We ran HSE06-D3(BJ)//r2SCAN+rVV10 on the reaction O-SiH2I* + H → O-SiH2* + HI (ligand's removal by a hydrogen atom; following O-H* + SiH2I2 → O-SiH2I* + HI; the grafted Si is bonded to one O of the surface) on (101) surface of α-cristobalite SiO₂ with 4.9 Q³ silanols per nm² (1.63 nm² surface cell) and found that its calculated gap between the highest occupied and lowest unoccupied levels of the unreacted thin slab (surface states included) is 6.28 eV, its E_HOMO (slab, vs. vacuum, before reaction) is -7.59 eV, its position of the initial slab's lowest empty electronic state relative to E_vac is -1.31 eV, its calculated post-reaction bandgap of the thin slab with surface states included and any volatile product desorbed is 3.08 eV, its vacuum-referenced highest occupied level of the reacted slab once any volatile product has desorbed is -5.81 eV and its position of the reacted slab's lowest empty electronic state relative to E_vac after release of any product gas is -2.74 eV.